DFT results

At the DFT (PBEsol) level, cubic SnHg3S4 [P-43m] (remark: doubtful: the gap is so narrow that the bands may be inverted) shows a directional harmonic mean hole mass ⟨1/mh*⟩⁻¹ of 0.893 mₑ.